- tetragonal GaZnMg2Sr in I4mm: r²SCAN intensity reflection coefficient at 450 nm 56 %, intensity reflection coefficient at 550 nm 67 %, intensity reflection coefficient at 633 nm 69 %, intensity reflection coefficient at 650 nm 70 %
- Cr2MnRu in Pmmm: r²SCAN intensity reflection coefficient at 450 nm 53 %, intensity reflection coefficient at 550 nm 52 %, intensity reflection coefficient at 633 nm 54 %, intensity reflection coefficient at 650 nm 54 %
- tetragonal NiBa2AsN in P4/mmm: r²SCAN intensity reflection coefficient at 450 nm 31 %, intensity reflection coefficient at 550 nm 43 %, intensity reflection coefficient at 633 nm 44 %, intensity reflection coefficient at 650 nm 44 %
- monoclinic Al6GaZn2 in C2/m: r²SCAN intensity reflection coefficient at 450 nm 91 %, intensity reflection coefficient at 550 nm 91 %, intensity reflection coefficient at 633 nm 91 %, intensity reflection coefficient at 650 nm 91 %
- orthorhombic Al8Ag3Y3 in Immm: r²SCAN intensity reflection coefficient at 450 nm 60 %, intensity reflection coefficient at 550 nm 58 %, intensity reflection coefficient at 633 nm 60 %, intensity reflection coefficient at 650 nm 60 %
- tetragonal Pd5Ba2Sb in I4mm: r²SCAN intensity reflection coefficient at 450 nm 39 %, intensity reflection coefficient at 550 nm 46 %, intensity reflection coefficient at 633 nm 49 %, intensity reflection coefficient at 650 nm 49 %
- tetragonal Sn3RuLa in I4mm: r²SCAN intensity reflection coefficient at 450 nm 46 %, intensity reflection coefficient at 550 nm 53 %, intensity reflection coefficient at 633 nm 53 %, intensity reflection coefficient at 650 nm 53 %
- tetragonal BiZn3Au4Sr2 in P-4m2: r²SCAN intensity reflection coefficient at 450 nm 69 %, intensity reflection coefficient at 550 nm 70 %, intensity reflection coefficient at 633 nm 69 %, intensity reflection coefficient at 650 nm 69 %
- orthorhombic GaCu4Ca in Cmmm: r²SCAN intensity reflection coefficient at 450 nm 52 %, intensity reflection coefficient at 550 nm 68 %, intensity reflection coefficient at 633 nm 78 %, intensity reflection coefficient at 650 nm 80 %
- fluorite-type erbium dihydride: r²SCAN intensity reflection coefficient at 450 nm 28 %, intensity reflection coefficient at 550 nm 17 %, intensity reflection coefficient at 633 nm 3 %, intensity reflection coefficient at 650 nm 1 %
- orthorhombic Sn2IrY in Cmcm: r²SCAN intensity reflection coefficient at 450 nm 46 %, intensity reflection coefficient at 550 nm 49 %, intensity reflection coefficient at 633 nm 53 %, intensity reflection coefficient at 650 nm 53 %
- beta-AlLuB4: r²SCAN intensity reflection coefficient at 450 nm 45 %, intensity reflection coefficient at 550 nm 45 %, intensity reflection coefficient at 633 nm 51 %, intensity reflection coefficient at 650 nm 52 %